At the DFT (r2SCAN) level, a Ti substitutional on Ta (Ti_Ta) in rock-salt TaC (No. 225) (1 in 27) shows a D(E) averaged from about 0.4 eV below to about 0.4 eV above EF of 0.279 states/eV per atom.
According to hybrid DFT (HSE06), the AlZn4Pt2Si(11-20) surface (No. 187) (6.3 Å film) has a D(E) averaged from about 0.2 eV below to about 0.2 eV above EF of 0.304 states/eV per atom.
According to SOGGA, an Y substitutional on Ti (Y_Ti) in 1T-TiSe2 (No. 164) (1 in 9) (remark: doubtful: it includes the strain energy of another functional's geometry) has a substitution energy of -0.20 eV.
At the hybrid DFT (HSE06) level, the (110) surface of HfZr2NbN4 (P4/mmm) (4.5 Å film) shows a workfunction of 2.75 eV.
At the PBE0 level, La4P4SeS3 (No. 31) shows a calculated electronic band gap of 1.38 eV.
According to HISS, the CuCo4Sc5(110) surface (No. 123) (4.3 Å film) has a D(E) averaged from about 0.2 eV below to about 0.2 eV above EF of 0.574 states/eV per atom.
According to DFT (r2SCAN), the AgCoTi4(110) surface (No. 123) (8.3 Å film) has a D(E) averaged from about 0.2 eV below to about 0.2 eV above EF of 0.860 states/eV per atom, a degree of spin polarisation around EF of -5.09 % and a highest spin moment of any atom of 1.277 μ_B.
At the SevenNet-l3i5+D3(BJ) (machine-learned potential) level, a sheet of Sr2TeBr2 (R-3m) (1 layer) shows a formation energy of -2.06 eV per atom.
According to DFT (PBEsol), neutral Cu on the U site (Cu_U) in CuUCsSe3 (No. 63) (36-atom cell) has an average displacement of first-nearest-neighbor atoms away from the defect site of -0.075 Å and a greatest distance moved by any host atom of 0.164 Å.
At the optB88-vdW level, a Zn substitutional on Pt (Zn_Pt) (4-fold site) in Pt2Si (No. 157) (1 in 18) shows a D(E) averaged from about 0.4 eV below to about 0.4 eV above EF of 0.142 states/eV per atom.
At the DFT (PBEsol) level, LiNbTe2 (P63/mmc) shows a cell parameter a of 3.724 Å and a lattice parameter c of 14.67 Å.
At the DFT (r2SCAN) level, Bi5Ga2Ba5 (No. 12) shows a shortest interatomic contact of 2.781 Å.
At the r2SCAN+SOC level, neutral Zr on the Y site (Zr_Y) in ZrY4N5 (No. 87) (30-atom cell, from the pure elements) (remark: doubtful: it includes the strain energy of another functional's geometry) shows an E_f of 0.23 eV.
According to r2SCAN+D3(BJ), a neutral Te interstitial (Te_i) in HfTe2 (No. 186) (24-atom cell) has a D(E) averaged from about 0.4 eV below to about 0.4 eV above EF of 0.359 states/eV per atom.
At the SCAN+rVV10 level, the Hg2Cd3Se2Te3(010) surface (No. 8) (6.7 Å film) shows an EA of 4.21 eV.
At the hybrid DFT (HSE06) level, a neutral vacancy on the Sc sublattice (V_Sc) (14-fold site) in Sc3P (No. 62) (32-atom cell) shows a D(E) averaged from about 0.4 eV below to about 0.4 eV above EF of 0.613 states/eV per atom.